Calculated properties

When ordered Hf0.5Zr0.5O2 (#50) is calculated with DFT-PBE, the longest Zr–X distance (X = first-shell neighbor) is 2.078 Å. When HfZrTi2O8 (#35) is calculated with DFT-r2SCAN, the longest Zr–X distance (X = first-shell neighbor) is 2.098 Å. When Hf2ZrTaO8 (#38) is calculated with DFT-PBEsol, the longest Zr–X distance (X = first-shell neighbor) is 2.383 Å. When Ba4SrZr5O15 (#65) (+2.25% biaxial strain in the (001) plane) is calculated with DFT-PBE, the longest Zr–X distance (X = first-shell neighbor) is 2.169 Å and the (001) out-of-plane strain is -1.102 %. We ran DFT-PBE on ZrMoSi4 (#3) (-0.8% uniaxial strain along [001]) and found that its longest Zr–X distance (X = first-shell neighbor) is 3.322 Å and its ⟨ε_⊥⟩ is 0.160 %. We ran DFT-PBEsol on BaPbZr2O6 (#8) (-0.75% biaxial strain in the (100) plane) and found that its longest Zr–X distance (X = first-shell neighbor) is 2.155 Å and its (100) out-of-plane strain is 0.652 %. We ran DFT-PBEsol on HfZrNbN3 (#107) (+3% biaxial strain in the (001) plane) (remark: doubtful) and found that its longest Zr–X distance (X = first-shell neighbor) is 2.306 Å. When ZrTi5N6 (C2/m) (+2.4% uniaxial strain along [010]) is calculated with DFT-PBEsol, the longest Zr–X distance (X = first-shell neighbor) is 2.202 Å and the ⟨ε_⊥⟩ is -0.591 %.